Computed values

Ru(CO)4 adsorbed on Ru(0001) precovered with 3.9 H per nm² (1.02 nm² cell) was studied in r2SCAN+rVV10//rev-vdW-DF2 (remark: the same calculation in rev-vdW-DF2 missed its lab check on clean surfaces; a ligand is bound by another atom than usual; an adsorbed state may be short-lived; it may split as it lands; the search may have missed a lower arrangement of the layer), where its ΔΔE_ads vs. clean surface (positive = weaker binding) equals 0.12 eV.

Within r2SCAN+rVV10//rev-vdW-DF2, MoBr4 adsorbed on Mo(110) precovered with 14.3 Zn per nm² (1.12 nm² cell) (remark: the same calculation in rev-vdW-DF2 missed its lab check on clean surfaces; an adsorbed state may be short-lived; it may split as it lands) is found to have a ΔΔE_ads vs. clean surface (positive = weaker binding) of 3.48 eV.